Calculated properties

Compound, Symmetry, System, Method, Volume occupied by a single inserted Co atom [Å^3], Δμ_tot of the cell upon incorporation of a single Co atom [Bohr magnetons]
AlTaO4, C2/m, interstitial Co, DFT (r2SCAN), 5.9, 1